Computed values

Compound; Space group; System; Functional; Result; lab value
Ti3Mo2Zr3C8; P3m1; -; PBEsol; wavenumber of the lowest-lying optical phonon at the Brillouin zone centre (negative if imaginary) 37.50 cm^-1; -
AlAsO4; I-4; -; SevenNet-0 (machine-learned potential); E_f -2.02 eV atom⁻¹; AlAsO4 (P3121): formation enthalpy -1431.1 kJ/mol (298.15 K)
Cu3Ge; Pm-3m; -; r2SCAN; "total EPC strength λ 0.331; electron MFP at 300 K 12.99 nm"; -
tetragonal Fe3CoPd2; P4/mmm; on the lattice of Fe3CoNi2; PBEsol; "mean nearest-neighbour distance 2.412 Å; average of the 12 shortest interatomic distances from the Pd site 2.527 Å"; -